- Sb (0001) on top of fluorite-type PbF$_2$ (110): r2SCAN+rVV10 interfacial separation 3.33 angstrom